Simulation summary

compound; symmetry; system; measured; method; remark; result
YAgIn5; P4/mmm; indium-site zinc (12-fold site), sublattice concentration 1/20; -; DFT (PBEsol); -; substitution energy 0.2 eV
ε-In2S3(10-10); -; film 5.7 angstroms in thickness; bulk In2S3 (β, I41/amd): band gap 2.0 eV (direct); HSE06 hybrid DFT; -; calculated band gap 3.0 eV
Pd5GaP; P4/mmm; In substituting for Ga, 1 in 4; -; r2SCAN+D3(BJ)+SOC; -; density of states within about 0.4 eV of the Fermi level 0.183 states/eV per atom
Mg2Sc6N(111); Fm-3m; film 10.4 angstroms in thickness; -; r2SCAN meta-GGA; -; work function 4.1 eV
Ta2RuNiSn2(110); I-42d; film 4.3 angstroms in thickness; -; HSE06 hybrid DFT; doubtful; calculated smallest direct gap 0.495 eV
ordered Zn0.5Cd0.25Hg0.25Te0.75Se0.25; Cm; -; -; HSE06 hybrid DFT; -; volume 30 Å³/atom
Pd4Ni5; I4/mmm; -; -; PET-OMat-S (machine-learned potential); -; "shear modulus (Hill average) 68.02 GPa; Young's modulus (Hill average) 181.1 GPa; elastic constant C11 291.5 GPa; elastic constant C12 95.34 GPa; elastic constant C13 150.2 GPa; elastic constant C33 237.2 GPa"
FeCoP4; P2/m; -; -; PBEsol+DMFT; -; "largest lasting moment of a d shell in the paramagnet 0.322 μB; largest instantaneous moment of a d shell 1.588 μB"
TiPt5(100); Cmmm; film 5.8 angstroms in thickness; -; AM05; doubtful: it includes the strain energy of another functional's geometry; surface energy 2.6 J/m2
Cd6HgTe7; R3m; neutral cadmium antisite on the tellurium site (site 2 of 7), 42-atom supercell; -; HSE06 hybrid DFT; doubtful; calculated widest gap near the Fermi level 0.572 eV
La2ScPt4Ga3; P-4m2; neutral platinum-site vacancy (site 3 of 3), vs. pure elements, 30 atoms/cell; -; PET-OMAD-S (machine-learned potential); -; formation energy 2.4 eV
MnS2O6F2; P-3; neutral oxygen-site vacancy, vs. pure elements, 33 atoms/cell; -; r2SCAN meta-GGA; doubtful: it includes the strain energy of another functional's geometry; formation energy 2.6 eV
BPSe4; I-4; (100) surface, 8.4 Å film; -; r2SCAN+rVV10; -; ionization potential 5.5 eV
HfZrGa2; I-4m2; -; -; DFT (PBEsol); -; volume 18 Å³/atom
ordered YAgSTe0.5Se0.5; P1; -; -; r2SCAN meta-GGA; -; mean distance from Te to its 5 nearest neighbours 2.953 Å
A15 V3Si; Pm-3n; Ni substituting for V, 1 in 24; -; OFR2; doubtful: it includes the strain energy of another functional's geometry; substitution energy -0.3 eV
LaCrCl5F; I4mm; -; -; PBEsol+U; -; largest spin moment on one atom 2.935 μB
Pd8InSn2(001); Immm; film 6.1 angstroms in thickness; -; r2SCAN meta-GGA; -; "mean distance to the nearest neighbour 2.684 Å; distance between the film's outermost nuclei 4.236 Å; shortest distance between two atoms 2.639 Å"
Rb2PtH6(110); Fm-3m; film 6.0 angstroms in thickness; -; HSE06 hybrid DFT; -; surface energy 0.2 J/m2
Ag2O3; Fdd2; silver-site scandium, sublattice concentration 1/12; -; PET-MAD-S 1.6 (machine-learned potential); -; substitution energy -9.1 eV
La2Ni4Sb2CN; C2/m; -; -; MACE-MPA-0 (machine-learned potential); -; "transverse speed of sound in a polycrystal 2.260 km/s; elastic Debye temperature 294.7 K"
Ag2GaBO4; I-4; gallium-site zinc, sublattice concentration 1/5; -; DFT-LDA; -; "calculated widest gap near the Fermi level 0.333 eV; calculated gap between filled and empty levels 0.000 eV"
CdSnAsSb(010); Cc; film 4.5 angstroms in thickness; -; r2SCAN+D3(BJ)-ATM; -; electron affinity 4.2 eV
CrGeO4; I41md; neutral germanium antisite on the chromium site, 36-atom supercell; -; r2SCAN meta-GGA; -; "mean outward shift of the defect site's first shell of neighbours -0.013 Å; largest shift of a host atom 0.024 Å"